Calculated properties

formula & symmetry & theory & remark & ΔE_mix vs. C2/m Zn2V2O7 and C2/m Hg2V2O7 [meV per atom] \\
\hline
Zn3HgV4O14 & C2, no. 5 & GGA-PBEsol & doubtful: the cell and its end members may not have kept one structure & 8.142 \\